Relaxed structures from a DFT study of these cases:
- a layer of atomic N on the Si-terminated TaSi2(10-12) surface; 9.8 N atoms/nm²
- subsurface interstitial N under the Si-terminated TaSi2(10-12) surface
- inward diffusion of N at the Si-terminated TaSi2(10-12) surface
- outward diffusion of N at the Si-terminated TaSi2(10-12) surface
- the transition state for diffusion of N into the Si-terminated TaSi2(10-12) surface

They can include metastable forms, forms that only their symmetry keeps from distorting, and reference structures, such as a clean host or a free molecule. Many lattices were held, and may come from another functional. Learned potentials proposed many of the starting structures, and made any amorphous part.

A slab (10 N, 52 Si and 24 Ta atoms), relaxed in rev-vdW-DF2 with the first 24 atoms held:
86
Lattice="9.6002 0 0 0 10.607 0 0 0 23.9" pbc="T T F"
Si 1.147 6.573 5.538
Si 5.947 6.573 5.538
Si 3.547 10.157 5.5
Si 8.347 10.157 5.5
Si 2.4 2.47 5.988
Si 7.2 2.47 5.988
Si 3.654 5.536 6.361
Si 8.454 5.536 6.361
Ta 1.2 9.047 6.38
Ta 6 9.047 6.38
Ta 0 1.433 6.81
Ta 4.8 1.433 6.81
Ta 1.2 4.425 7.24
Ta 6 4.425 7.24
Si 3.654 7.937 7.259
Si 8.454 7.937 7.259
Si 2.4 0.395 7.632
Si 7.2 0.395 7.632
Si 3.547 3.315 8.12
Si 8.347 3.315 8.12
Si 1.147 6.899 8.082
Si 5.947 6.899 8.082
Si 0 9.819 8.569
Si 4.8 9.819 8.569
Si 1.254 2.267 8.939
Si 6.063 2.273 8.925
Ta 3.585 5.789 8.995
Ta 8.399 5.79 8.985
Ta 2.382 8.778 9.404
Ta 7.182 8.76 9.405
Ta 3.6 1.168 9.837
Ta 8.411 1.178 9.813
Si 1.252 4.682 9.838
Si 6.036 4.68 9.835
Si 0.01 7.754 10.237
Si 4.781 7.754 10.204
Si 5.963 0.067 10.625
Si 1.13 0.053 10.724
Si 3.557 3.659 10.655
Si 8.333 3.66 10.678
Si 7.215 6.568 11.149
Si 2.403 6.591 11.193
Si 3.609 9.6 11.546
Si 8.454 9.655 11.483
Ta 1.175 2.538 11.579
Ta 5.983 2.547 11.558
Ta 0.029 5.528 12.005
Ta 4.839 5.553 12.023
Si 3.609 1.433 12.417
Si 8.349 1.498 12.424
Ta 5.979 8.48 12.375
Ta 1.166 8.495 12.5
Si 2.482 4.477 12.786
Si 7.259 4.517 12.815
Si 5.73 0.316 13.101
Si 8.337 7.477 13.204
Si 1.028 0.394 13.309
Si 3.589 7.444 13.299
Si 4.797 3.358 13.701
Si 9.576 3.362 13.76
Ta 8.146 10.024 14.006
Si 1.393 6.248 14.116
Si 6.115 6.359 14.235
Ta 3.387 9.903 14.161
Ta 2.436 2.245 14.564
N 6.432 0.518 14.742
Ta 7.242 2.425 14.762
Ta 8.485 5.424 15.066
Si 6.245 8.552 15.075
Si 0.696 8.486 15.237
Ta 3.593 5.174 15.331
N 3.566 0.939 15.496
Si 9.567 1.09 15.561
N 9.101 7.264 15.938
N 2.225 8.968 15.853
N 9.25 9.882 15.909
Si 5.162 0.624 15.978
N 2.452 3.736 16.047
N 7.274 4.141 15.984
N 4.892 9.352 15.961
Si 3.624 8.15 16.211
Si 0.728 3.528 16.253
Si 5.627 3.717 16.461
N 5.976 2.019 16.623
N 3.773 6.565 16.643
Si 8.115 8.597 16.644

A slab (10 N, 52 Si and 24 Ta atoms), relaxed in rev-vdW-DF2 with the first 24 atoms held:
86
Lattice="9.6002 0 0 0 10.607 0 0 0 23.9" pbc="T T F"
Si 1.147 6.573 5.538
Si 5.947 6.573 5.538
Si 3.547 10.157 5.5
Si 8.347 10.157 5.5
Si 2.4 2.47 5.988
Si 7.2 2.47 5.988
Si 3.654 5.536 6.361
Si 8.454 5.536 6.361
Ta 1.2 9.047 6.38
Ta 6 9.047 6.38
Ta 0 1.433 6.81
Ta 4.8 1.433 6.81
Ta 1.2 4.425 7.24
Ta 6 4.425 7.24
Si 3.654 7.937 7.259
Si 8.454 7.937 7.259
Si 2.4 0.395 7.632
Si 7.2 0.395 7.632
Si 3.547 3.315 8.12
Si 8.347 3.315 8.12
Si 1.147 6.899 8.082
Si 5.947 6.899 8.082
Si 0 9.819 8.569
Si 4.8 9.819 8.569
Si 1.253 2.268 8.95
Si 6.049 2.255 8.94
Ta 3.592 5.787 8.998
Ta 8.4 5.786 8.979
Ta 2.377 8.783 9.402
Ta 7.177 8.777 9.388
Ta 3.602 1.15 9.834
Ta 8.41 1.177 9.822
Si 1.243 4.673 9.841
Si 6.066 4.654 9.807
Si 0.007 7.75 10.232
Si 4.781 7.751 10.199
Si 3.548 3.64 10.645
Si 5.933 0.048 10.711
Si 1.14 0.076 10.722
Si 8.34 3.651 10.675
Si 7.22 6.59 11.141
Si 2.375 6.59 11.191
Si 3.628 9.616 11.536
Si 8.446 9.633 11.469
Ta 5.978 2.537 11.584
Ta 1.227 2.565 11.596
Ta 4.856 5.538 11.882
Ta 0.01 5.523 12.017
Si 3.64 1.416 12.435
Si 8.392 1.45 12.412
Ta 5.96 8.49 12.39
Ta 1.167 8.552 12.476
Si 7.207 4.505 12.782
Si 2.558 4.626 12.868
Si 8.249 7.443 13.216
Si 5.862 0.346 13.349
Si 1.08 0.416 13.304
Si 3.514 7.342 13.307
Si 4.707 3.419 13.716
Si 9.575 3.286 13.756
Ta 8.266 9.919 13.983
Ta 3.503 9.838 14.126
Si 6.043 6.316 14.242
Si 0.983 6.486 14.171
N 2.675 5.954 14.303
Ta 2.468 2.195 14.621
Ta 7.208 2.306 14.581
Ta 8.379 5.186 14.963
Si 6.399 8.528 15.046
Si 0.984 8.648 15.143
Si 9.507 1.014 15.539
N 3.457 0.881 15.623
N 0.077 7.045 15.727
Si 5.104 0.508 15.784
Ta 3.731 5.027 15.835
N 2.455 8.918 15.895
N 9.404 9.747 15.889
N 7.298 3.936 15.989
N 5.078 9.308 16.014
N 2.336 3.715 16.167
Si 0.62 3.389 16.266
N 6.121 1.689 16.434
Si 3.819 8.128 16.367
Si 5.731 3.395 16.495
Si 8.438 8.24 16.456
N 3.922 6.575 16.931

A slab (10 N, 52 Si and 24 Ta atoms), relaxed in rev-vdW-DF2 with the first 24 atoms held:
86
Lattice="9.6002 0 0 0 10.607 0 0 0 23.9" pbc="T T F"
Si 1.147 6.573 5.538
Si 5.947 6.573 5.538
Si 3.547 10.157 5.5
Si 8.347 10.157 5.5
Si 2.4 2.47 5.988
Si 7.2 2.47 5.988
Si 3.654 5.536 6.361
Si 8.454 5.536 6.361
Ta 1.2 9.047 6.38
Ta 6 9.047 6.38
Ta 0 1.433 6.81
Ta 4.8 1.433 6.81
Ta 1.2 4.425 7.24
Ta 6 4.425 7.24
Si 3.654 7.937 7.259
Si 8.454 7.937 7.259
Si 2.4 0.395 7.632
Si 7.2 0.395 7.632
Si 3.547 3.315 8.12
Si 8.347 3.315 8.12
Si 1.147 6.899 8.082
Si 5.947 6.899 8.082
Si 0 9.819 8.569
Si 4.8 9.819 8.569
Si 1.258 2.272 8.93
Si 6.057 2.266 8.924
Ta 3.594 5.789 8.999
Ta 8.381 5.8 8.999
Ta 2.391 8.766 9.404
Ta 7.183 8.758 9.403
Ta 3.599 1.165 9.823
Ta 8.414 1.169 9.793
Si 1.257 4.685 9.829
Si 6.033 4.677 9.848
Si 4.8 7.747 10.222
Si 0.028 7.753 10.233
Si 8.333 3.647 10.623
Si 1.15 0.056 10.704
Si 5.931 0.052 10.706
Si 3.549 3.659 10.668
Si 2.44 6.582 11.221
Si 7.186 6.582 11.219
Ta 5.965 2.536 11.545
Si 3.648 9.585 11.541
Si 8.446 9.637 11.475
Ta 1.171 2.543 11.555
Ta 0.008 5.53 11.965
Ta 4.851 5.501 12.111
Si 3.571 1.39 12.397
Si 8.392 1.436 12.364
Ta 6.018 8.574 12.381
Ta 1.197 8.516 12.496
Si 2.394 4.494 12.791
Si 7.272 4.474 12.754
Si 8.426 7.486 13.214
Si 1.053 0.413 13.269
Si 5.817 0.374 13.316
Si 3.675 7.437 13.358
Si 4.65 3.226 13.655
Si 9.398 3.445 13.672
Ta 8.261 9.995 14.006
Si 1.309 6.318 14.124
Ta 3.449 9.911 14.134
Ta 7.145 2.268 14.492
Ta 2.379 2.212 14.616
Si 5.943 5.524 14.676
Si 6.455 8.522 15.103
Ta 3.429 5.118 15.291
Ta 8.566 5.924 15.375
Si 0.802 8.63 15.361
Si 9.482 1.221 15.461
N 6.975 4.24 15.542
N 6.717 6.838 15.514
N 3.463 0.943 15.596
Si 5.109 0.545 15.776
N 2.352 9.028 15.899
N 5.021 9.311 15.913
N 9.411 10.079 15.94
N 2.209 3.695 16.035
Si 0.461 3.571 16.107
Si 3.718 8.125 16.136
Si 5.541 3.484 16.329
N 9.272 7.561 16.279
N 6.112 1.795 16.377
N 3.771 6.524 16.553
Si 8.255 8.986 16.835

A slab (10 N, 52 Si and 24 Ta atoms), relaxed in rev-vdW-DF2 with the first 24 atoms held:
86
Lattice="9.6002 0 0 0 10.607 0 0 0 23.9" pbc="T T F"
Si 1.147 6.573 5.538
Si 5.947 6.573 5.538
Si 3.547 10.157 5.5
Si 8.347 10.157 5.5
Si 2.4 2.47 5.988
Si 7.2 2.47 5.988
Si 3.654 5.536 6.361
Si 8.454 5.536 6.361
Ta 1.2 9.047 6.38
Ta 6 9.047 6.38
Ta 0 1.433 6.81
Ta 4.8 1.433 6.81
Ta 1.2 4.425 7.24
Ta 6 4.425 7.24
Si 3.654 7.937 7.259
Si 8.454 7.937 7.259
Si 2.4 0.395 7.632
Si 7.2 0.395 7.632
Si 3.547 3.315 8.12
Si 8.347 3.315 8.12
Si 1.147 6.899 8.082
Si 5.947 6.899 8.082
Si 0 9.819 8.569
Si 4.8 9.819 8.569
Si 1.247 2.26 8.929
Si 6.059 2.265 8.928
Ta 3.595 5.781 8.981
Ta 8.402 5.787 8.977
Ta 2.397 8.774 9.432
Ta 7.179 8.771 9.404
Ta 8.41 1.182 9.813
Si 1.245 4.662 9.825
Si 6.046 4.667 9.813
Ta 3.589 1.165 9.851
Si 4.802 7.733 10.227
Si 9.597 7.756 10.226
Si 1.13 0.048 10.716
Si 5.909 0.062 10.721
Si 3.543 3.659 10.65
Si 8.327 3.655 10.668
Si 2.36 6.594 11.111
Si 7.221 6.561 11.14
Ta 5.96 2.556 11.547
Si 8.455 9.655 11.466
Ta 1.185 2.529 11.557
Si 3.596 9.598 11.652
Ta 0.04 5.509 11.995
Ta 4.866 5.5 12.01
Si 3.609 1.412 12.443
Si 8.345 1.464 12.424
Ta 6.091 8.533 12.373
Ta 1.107 8.493 12.494
Si 2.464 4.462 12.788
Si 7.247 4.493 12.797
Si 3.415 7.16 13.227
Si 8.35 7.433 13.215
Si 0.947 0.428 13.274
Si 5.833 0.474 13.361
N 4.257 8.704 13.356
Si 4.773 3.33 13.716
Si 9.541 3.335 13.738
Ta 8.16 9.958 13.978
Si 1.353 6.23 14.154
Si 6.161 6.444 14.217
Ta 3.117 10.023 14.365
Ta 2.357 2.304 14.533
Ta 7.194 2.397 14.616
Ta 8.427 5.339 15.067
Si 0.666 8.38 15.241
Si 6.276 8.632 15.177
Ta 3.549 5.087 15.293
Si 9.436 1.024 15.541
N 3.36 1 15.64
Si 5.023 0.635 15.772
N 2.234 8.82 15.865
N 9.298 9.81 15.897
N 7.218 4.072 15.954
N 9.011 7.226 15.951
N 4.882 9.422 16.036
N 2.35 3.778 16.092
Si 0.635 3.502 16.243
N 6.019 1.831 16.438
Si 5.6 3.556 16.402
Si 3.684 8.182 16.393
N 3.972 6.569 16.49
Si 8.124 8.599 16.669

A slab (10 N, 52 Si and 24 Ta atoms), relaxed in rev-vdW-DF2 with the first 24 atoms held:
86
Lattice="9.6002 0 0 0 10.607 0 0 0 23.9" pbc="T T F"
Si 1.147 6.573 5.538
Si 5.947 6.573 5.538
Si 3.547 10.157 5.5
Si 8.347 10.157 5.5
Si 2.4 2.47 5.988
Si 7.2 2.47 5.988
Si 3.654 5.536 6.361
Si 8.454 5.536 6.361
Ta 1.2 9.047 6.38
Ta 6 9.047 6.38
Ta 0 1.433 6.81
Ta 4.8 1.433 6.81
Ta 1.2 4.425 7.24
Ta 6 4.425 7.24
Si 3.654 7.937 7.259
Si 8.454 7.937 7.259
Si 2.4 0.395 7.632
Si 7.2 0.395 7.632
Si 3.547 3.315 8.12
Si 8.347 3.315 8.12
Si 1.147 6.899 8.082
Si 5.947 6.899 8.082
Si 0 9.819 8.569
Si 4.8 9.819 8.569
Si 1.25 2.262 8.941
Si 6.055 2.254 8.89
Ta 3.595 5.792 9.002
Ta 8.404 5.797 8.989
Ta 2.382 8.776 9.404
Ta 7.18 8.769 9.392
Ta 3.601 1.163 9.831
Ta 8.388 1.173 9.813
Si 1.262 4.668 9.83
Si 6.05 4.67 9.848
Si 0.02 7.764 10.235
Si 4.79 7.764 10.221
Si 5.921 0.017 10.702
Si 1.133 0.057 10.71
Si 3.559 3.654 10.669
Si 8.322 3.669 10.683
Si 7.195 6.613 11.138
Si 2.432 6.58 11.207
Ta 5.97 2.459 11.446
Si 3.625 9.605 11.55
Si 8.44 9.645 11.475
Ta 1.189 2.544 11.579
Ta 0.057 5.547 11.984
Ta 4.887 5.526 12.143
Si 3.597 1.415 12.426
Si 8.367 1.471 12.406
Ta 5.981 8.532 12.417
Ta 1.164 8.495 12.506
Si 2.469 4.459 12.814
Si 7.396 4.874 12.908
N 6.077 3.766 13.075
Si 1.023 0.39 13.282
Si 3.587 7.454 13.316
Si 8.352 7.508 13.254
Si 5.8 0.398 13.373
Si 9.486 3.378 13.699
Si 4.663 3.198 13.928
Ta 8.235 10.011 13.993
Si 1.388 6.268 14.125
Ta 3.408 9.916 14.157
Si 6.098 6.486 14.372
Ta 2.324 2.22 14.589
Ta 7.111 2.373 14.587
Si 6.324 8.698 15.108
Ta 8.469 5.435 15.151
Ta 3.466 5.142 15.34
Si 0.727 8.487 15.299
Si 9.465 1.083 15.544
N 3.366 0.951 15.627
Si 5.008 0.609 15.842
N 7.19 4.075 15.889
N 2.263 8.95 15.882
N 9.314 9.892 15.94
N 9.139 7.293 16.021
N 4.914 9.398 15.975
N 2.284 3.729 16.07
Si 0.565 3.505 16.249
Si 3.676 8.144 16.183
N 6.072 1.781 16.47
Si 5.637 3.526 16.522
N 3.89 6.554 16.588
Si 8.168 8.647 16.697

A slab (10 N, 52 Si and 24 Ta atoms), relaxed in rev-vdW-DF2 with the first 24 atoms held:
86
Lattice="9.6002 0 0 0 10.607 0 0 0 23.9" pbc="T T F"
Si 1.147 6.573 5.538
Si 5.947 6.573 5.538
Si 3.547 10.157 5.5
Si 8.347 10.157 5.5
Si 2.4 2.47 5.988
Si 7.2 2.47 5.988
Si 3.654 5.536 6.361
Si 8.454 5.536 6.361
Ta 1.2 9.047 6.38
Ta 6 9.047 6.38
Ta 0 1.433 6.81
Ta 4.8 1.433 6.81
Ta 1.2 4.425 7.24
Ta 6 4.425 7.24
Si 3.654 7.937 7.259
Si 8.454 7.937 7.259
Si 2.4 0.395 7.632
Si 7.2 0.395 7.632
Si 3.547 3.315 8.12
Si 8.347 3.315 8.12
Si 1.147 6.899 8.082
Si 5.947 6.899 8.082
Si 0 9.819 8.569
Si 4.8 9.819 8.569
Si 6.055 2.249 8.893
Si 1.261 2.265 8.926
Ta 3.594 5.788 8.997
Ta 8.392 5.798 8.983
Ta 2.384 8.775 9.406
Ta 7.176 8.775 9.401
Ta 3.61 1.165 9.826
Ta 8.397 1.176 9.831
Si 1.253 4.678 9.829
Si 6.043 4.685 9.845
Si 0.009 7.755 10.238
Si 4.791 7.753 10.217
Si 1.121 0.028 10.714
Si 5.94 0.056 10.74
Si 3.555 3.654 10.662
Si 8.345 3.67 10.671
Si 2.422 6.59 11.191
Si 7.199 6.587 11.169
Ta 1.181 2.515 11.537
Ta 6.031 2.561 11.486
Si 8.446 9.621 11.491
Si 3.629 9.579 11.559
Ta 0.027 5.551 11.983
Ta 4.851 5.516 12.086
Si 3.427 1.356 12.367
Si 8.469 1.458 12.445
Ta 5.963 8.507 12.42
Ta 1.159 8.476 12.496
Si 2.421 4.485 12.765
Si 7.29 4.535 12.813
Si 8.315 7.459 13.247
Si 1.06 0.367 13.298
Si 3.565 7.405 13.317
Si 5.851 0.236 13.613
N 5.819 2.015 13.578
Si 4.599 3.286 13.624
Si 0.048 3.381 13.722
Ta 8.248 9.973 14.016
Si 1.383 6.197 14.145
Ta 3.433 9.874 14.192
Si 6.163 6.422 14.266
Ta 2.42 2.225 14.592
Ta 7.391 2.415 14.761
Ta 8.485 5.376 15.056
Si 6.303 8.647 15.132
Ta 3.609 5.088 15.253
Si 0.734 8.408 15.275
Si 9.578 1.016 15.584
N 3.352 0.888 15.668
Si 4.978 0.524 15.936
N 2.267 8.864 15.87
N 9.33 9.818 15.931
N 7.264 4.06 15.988
N 9.133 7.219 15.98
N 2.455 3.717 16.081
N 4.895 9.306 16.066
Si 0.732 3.591 16.232
Si 3.664 8.06 16.244
N 6.028 1.798 16.383
Si 5.661 3.541 16.53
N 3.934 6.472 16.574
Si 8.17 8.565 16.665

A slab (10 N, 52 Si and 24 Ta atoms), relaxed in rev-vdW-DF2 with the first 24 atoms held:
86
Lattice="9.6002 0 0 0 10.607 0 0 0 23.9" pbc="T T F"
Si 1.147 6.573 5.538
Si 5.947 6.573 5.538
Si 3.547 10.157 5.5
Si 8.347 10.157 5.5
Si 2.4 2.47 5.988
Si 7.2 2.47 5.988
Si 3.654 5.536 6.361
Si 8.454 5.536 6.361
Ta 1.2 9.047 6.38
Ta 6 9.047 6.38
Ta 0 1.433 6.81
Ta 4.8 1.433 6.81
Ta 1.2 4.425 7.24
Ta 6 4.425 7.24
Si 3.654 7.937 7.259
Si 8.454 7.937 7.259
Si 2.4 0.395 7.632
Si 7.2 0.395 7.632
Si 3.547 3.315 8.12
Si 8.347 3.315 8.12
Si 1.147 6.899 8.082
Si 5.947 6.899 8.082
Si 0 9.819 8.569
Si 4.8 9.819 8.569
Si 1.259 2.248 8.948
Si 6.059 2.268 8.938
Ta 3.621 5.768 8.966
Ta 8.372 5.768 8.973
Ta 7.162 8.796 9.418
Ta 2.36 8.732 9.458
Ta 3.6 1.157 9.844
Ta 8.405 1.185 9.834
Si 1.247 4.637 9.812
Si 6.045 4.683 9.849
Si 9.496 7.792 10.018
Si 4.779 7.759 10.255
Si 5.931 0.076 10.745
Si 3.603 3.649 10.676
Si 8.355 3.678 10.693
Si 1.122 0.062 10.763
N 1.221 7.425 11.106
Si 2.585 6.346 11.185
Si 7.238 6.618 11.176
Si 8.46 9.667 11.509
Ta 1.218 2.546 11.585
Ta 6.004 2.57 11.573
Si 3.639 9.634 11.601
Ta 0.085 5.595 11.98
Ta 4.882 5.584 12.104
Si 3.633 1.441 12.444
Ta 5.99 8.541 12.428
Si 8.392 1.484 12.455
Si 2.488 4.484 12.826
Si 7.283 4.541 12.816
Ta 1.134 8.621 12.76
Si 8.318 7.494 13.263
Si 5.868 0.401 13.413
Si 1.044 0.495 13.39
Si 3.574 7.472 13.366
Si 4.822 3.329 13.74
Si 0.003 3.376 13.755
Ta 8.283 10.006 14.047
Si 1.428 6.267 14.191
Ta 3.417 9.95 14.219
Si 6.181 6.461 14.3
Ta 2.458 2.286 14.608
Ta 7.234 2.421 14.644
Ta 8.494 5.397 15.073
Si 6.321 8.697 15.108
Ta 3.622 5.145 15.308
Si 0.757 8.487 15.427
Si 9.456 1.09 15.634
N 3.389 0.964 15.676
Si 5.04 0.65 15.858
N 7.305 4.071 15.96
N 9.127 7.265 16.036
N 2.291 8.955 16.019
N 4.95 9.437 16.006
N 9.299 9.88 16.03
N 2.421 3.79 16.084
Si 0.699 3.561 16.243
Si 3.728 8.18 16.259
Si 5.677 3.593 16.448
N 6.063 1.856 16.464
N 4.021 6.579 16.546
Si 8.128 8.596 16.69

A slab (10 N, 52 Si and 24 Ta atoms), relaxed in rev-vdW-DF2 with the first 24 atoms held:
86
Lattice="9.6002 0 0 0 10.607 0 0 0 23.9" pbc="T T F"
Si 1.147 6.573 5.538
Si 5.947 6.573 5.538
Si 3.547 10.157 5.5
Si 8.347 10.157 5.5
Si 2.4 2.47 5.988
Si 7.2 2.47 5.988
Si 3.654 5.536 6.361
Si 8.454 5.536 6.361
Ta 1.2 9.047 6.38
Ta 6 9.047 6.38
Ta 0 1.433 6.81
Ta 4.8 1.433 6.81
Ta 1.2 4.425 7.24
Ta 6 4.425 7.24
Si 3.654 7.937 7.259
Si 8.454 7.937 7.259
Si 2.4 0.395 7.632
Si 7.2 0.395 7.632
Si 3.547 3.315 8.12
Si 8.347 3.315 8.12
Si 1.147 6.899 8.082
Si 5.947 6.899 8.082
Si 0 9.819 8.569
Si 4.8 9.819 8.569
Si 1.256 2.267 8.93
Si 6.058 2.271 8.925
Ta 3.589 5.788 8.994
Ta 8.388 5.79 8.983
Ta 2.386 8.769 9.404
Ta 7.184 8.773 9.399
Ta 3.604 1.164 9.828
Ta 8.405 1.174 9.834
Si 1.247 4.677 9.823
Si 6.036 4.686 9.834
Si 0.009 7.745 10.233
Si 4.798 7.748 10.219
Si 1.136 0.044 10.695
Si 5.937 0.051 10.715
Si 3.559 3.652 10.656
Si 8.333 3.654 10.667
Si 2.409 6.578 11.188
Si 7.206 6.587 11.169
Ta 5.982 2.54 11.543
Si 3.645 9.595 11.529
Si 8.448 9.618 11.503
Ta 1.189 2.531 11.557
Ta 0.02 5.519 11.979
Ta 4.823 5.539 12.043
Si 3.63 1.404 12.403
Si 8.364 1.46 12.439
Ta 6.003 8.526 12.401
Ta 1.187 8.487 12.476
Si 2.453 4.47 12.75
Si 7.228 4.512 12.757
Si 1.082 0.363 13.207
Si 3.602 7.424 13.312
Si 8.349 7.461 13.269
Si 5.842 0.368 13.359
Si 4.762 3.287 13.69
Si 9.534 3.299 13.72
Ta 8.33 9.975 14.045
Si 1.348 6.279 14.094
Ta 3.448 9.87 14.115
Si 6.195 6.497 14.214
Ta 2.378 2.237 14.529
Ta 7.145 2.389 14.639
Ta 8.416 5.236 14.983
Ta 3.61 5.091 15.19
Si 6.474 8.649 15.153
Si 0.858 8.317 15.327
N 0.276 6.645 15.545
Si 0.401 0.806 15.558
N 3.3 0.87 15.585
N 8.254 0.978 15.661
Si 4.939 0.602 15.823
N 2.25 3.878 15.909
N 7.133 4.063 15.93
N 2.387 8.831 15.858
N 4.997 9.394 15.922
N 9.554 9.666 15.964
Si 3.833 8.077 16.082
Si 0.658 3.388 16.323
Si 5.516 3.562 16.397
N 4.164 6.495 16.415
N 5.867 1.848 16.453
Si 7.945 10.092 16.717

A slab (10 N, 52 Si and 24 Ta atoms), relaxed in rev-vdW-DF2 with the first 24 atoms held:
86
Lattice="9.6002 0 0 0 10.607 0 0 0 23.9" pbc="T T F"
Si 1.147 6.573 5.538
Si 5.947 6.573 5.538
Si 3.547 10.157 5.5
Si 8.347 10.157 5.5
Si 2.4 2.47 5.988
Si 7.2 2.47 5.988
Si 3.654 5.536 6.361
Si 8.454 5.536 6.361
Ta 1.2 9.047 6.38
Ta 6 9.047 6.38
Ta 0 1.433 6.81
Ta 4.8 1.433 6.81
Ta 1.2 4.425 7.24
Ta 6 4.425 7.24
Si 3.654 7.937 7.259
Si 8.454 7.937 7.259
Si 2.4 0.395 7.632
Si 7.2 0.395 7.632
Si 3.547 3.315 8.12
Si 8.347 3.315 8.12
Si 1.147 6.899 8.082
Si 5.947 6.899 8.082
Si 0 9.819 8.569
Si 4.8 9.819 8.569
Si 1.26 2.27 8.923
Si 6.058 2.27 8.929
Ta 3.585 5.791 8.996
Ta 8.384 5.793 8.985
Ta 2.389 8.764 9.403
Ta 7.183 8.766 9.396
Ta 3.614 1.173 9.821
Ta 8.407 1.177 9.823
Si 1.246 4.678 9.831
Si 6.034 4.681 9.845
Si 4.799 7.746 10.225
Si 0.002 7.752 10.227
Si 1.139 0.044 10.666
Si 5.948 0.053 10.716
Si 3.556 3.662 10.673
Si 8.333 3.658 10.673
Si 2.405 6.569 11.184
Si 7.205 6.588 11.174
Ta 1.21 2.525 11.544
Ta 5.997 2.544 11.544
Si 3.66 9.61 11.522
Si 8.455 9.634 11.491
Ta 0.029 5.535 11.997
Ta 4.829 5.529 12.079
Si 3.668 1.415 12.397
Si 8.387 1.44 12.445
Ta 1.186 8.483 12.444
Ta 6 8.54 12.398
Si 2.454 4.457 12.809
Si 7.24 4.495 12.798
Si 1.142 0.345 13.131
Si 3.569 7.452 13.29
Si 8.343 7.463 13.27
Si 5.904 0.386 13.364
Si 9.545 3.346 13.638
Si 4.857 3.309 13.747
Ta 8.321 9.939 14.034
Ta 3.485 9.903 14.111
Si 1.341 6.337 14.16
Si 6.151 6.498 14.199
Ta 2.412 2.213 14.512
Ta 7.292 2.286 14.715
Ta 8.421 5.283 15.018
Si 6.473 8.606 15.149
Si 0.398 0.886 15.337
Ta 3.468 4.962 15.273
Si 0.718 8.482 15.387
N 3.415 0.916 15.569
N 0.23 6.784 15.555
Si 5.045 0.562 15.833
N 2.317 8.903 15.824
N 7.138 4.096 15.933
N 4.996 9.357 15.942
N 2.123 3.719 16.032
Si 3.747 8.098 16.047
N 9.491 9.925 16.007
Si 0.372 3.449 16.091
N 8.954 1.902 16.335
N 4.039 6.493 16.33
Si 5.555 3.507 16.39
N 6.008 1.788 16.511
Si 8.044 0.22 16.854
